Simulation summary

Compound	Case	Method	Remark	Result
aluminum nitride	Mg-for-Al substitution complexed with a Ca-for-Al substitution, charge 0, spin 1, about Cs symmetry, nucleus: N with 2 Al at 1.87 Å, 1 Mg at 2.06 Å and 1 Ca at 2.25 Å, 3.77 Å from the atom with the most spin	r2SCAN on HSE06 geometries	the ground state is unsure; in a test radical the isotropic part was over 25% off the all-electron value	¹⁴N isotropic hyperfine coupling constant 19.6 MHz; ¹⁴N dipolar HFCC A_dip (A∥ = A_iso + 2A_dip) 16.6 MHz
h-boron nitride	N vacancy complexed with a Mg-for-B substitution, at the measured lattice, charge -1, spin 1/2, about Cs symmetry, nucleus: N with 3 B at 1.44 to 1.45 Å, 3.28 Å from the atom with the most spin, mean of 2 alike	DD-PBE0 on HSE06 geometries	-	¹⁴N isotropic hyperfine coupling constant 1.66 MHz; ¹⁴N dipolar HFCC A_dip (A∥ = A_iso + 2A_dip) 0.41 MHz; C_Q(¹⁴N) -0.15 MHz; site spin magnetisation (Voronoi-cell integration) 0.009 electrons
gallium nitride	In-for-Ga substitution complexed with a B-for-Ga substitution, charge +1, spin 1/2, about C1 symmetry, nucleus: N with 3 Ga at 1.93 Å, with the most spin	r2SCAN on HSE06 geometries	in a test radical the isotropic part was over 25% off the all-electron value	¹⁴N isotropic hyperfine coupling constant 54.7 MHz; ¹⁴N dipolar HFCC A_dip (A∥ = A_iso + 2A_dip) 35.9 MHz